According to ωB97M-V/SMD//B3LYP-D4, the intermediate in the aqueous cleavage of the Zr-N bond of ZrF3-NHZr(OH)3 (a cluster model of the oxidised surface of a nitride of Zr) by HCl (3 further explicit waters, etchant at 1 mol/L, its parts already together, a path on which the metal first binds the new group; at this point: with the bond whole and a new group other than water on the metal) has a Zr-N Wiberg bond order (bond to the leaving group) of 0.48, an intrinsic atomic orbital charge on the central Zr of 1.75 e and an intrinsic atomic orbital charge on the leaving N of -0.97 e.